DFT results

1. AlGaInAs3 (#8): r²SCAN formation energy -0.49 eV per atom